formula & space group & case & functional & remark & result \\
\hline
Al3Nb4 & P6/mmm, #191 & - & mBEEF & - & electronic density of states near the Fermi level (within about 0.2 eV) 0.854 states/eV per atom \\
CrN (chromium nitride) & P63/mmc, #194 & ε_[1-100] = -3%, uniaxial & GGA-PBEsol & - & electronic density of states near the Fermi level (within about 0.2 eV) 0.640 states/eV per atom; E(ε) − E(0) 13.75 meV atom⁻¹; applied uniaxial stress (σ > 0 for tension) -19.18 GPa \\
IrMo3N & Pm-3m, #221 & using the Cr3IrN cell parameters & r²SCAN-L & - & electronic density of states near the Fermi level (within about 0.2 eV) 0.694 states/eV per atom \\
Ni2RhW & I4/mmm, #139 & (100) in-plane biaxial strain of -1.5%, no out-of-plane cell relaxation & r²SCAN & - & electronic density of states near the Fermi level (within about 0.2 eV) 0.641 states/eV per atom; Fermi velocity averaged over the Fermi surface 3.549 10⁵ m/s; E(ε) − E(0) 10.85 meV atom⁻¹; mean in-plane stress σ_∥ (positive = tensile) -9.691 GPa \\
Zr5Au4Co & P4/mmm & - & vdW-DF & doubtful & electronic density of states near the Fermi level (within about 0.2 eV) 1.015 states/eV per atom \\
Ti2MnNi2CoAl2 & P-4m2 & on the lattice of Ti2MnRh2CoAl2 & r²SCAN & - & electronic density of states near the Fermi level (within about 0.2 eV) 0.616 states/eV per atom \\
W8Nb & I4/mmm, #139 & biaxial ε_∥ = -1.5%, (001) plane & r²SCAN & - & electronic density of states near the Fermi level (within about 0.2 eV) 0.362 states/eV per atom; E(ε) − E(0) 13.06 meV atom⁻¹; mean in-plane stress σ_∥ (positive = tensile) -8.813 GPa \\
Ta2TiGe6 & C222, #21 & ε_[001] = +2.4%, uniaxial & BEEF-vdW & - & electronic density of states near the Fermi level (within about 0.2 eV) 0.300 states/eV per atom; applied uniaxial stress (σ > 0 for tension) 7.430 GPa \\
ZrFeS2 & Pmma & - & r²SCAN & not the ground state & electronic density of states near the Fermi level (within about 0.2 eV) 0.407 states/eV per atom; near-E_F spin polarization -47.92 %; maximum spin magnetic moment on a single atom 3.057 μB \\
TaPt6Sn & P4/mmm & -4.5% biaxial strain in the (001) plane & LDA & - & electronic density of states near the Fermi level (within about 0.2 eV) 0.647 states/eV per atom \\
In2S2Te & R3m & -2.25% uniaxial strain along [0001] & LDA & - & electronic density of states near the Fermi level (within about 0.2 eV) 0.251 states/eV per atom \\
In5Cu2Ag & Cm, #8 & - & GGA-PBEsol & doubtful: the k-mesh, or the interpolation on it, may be too coarse & electronic density of states near the Fermi level (within about 0.2 eV) 0.321 states/eV per atom \\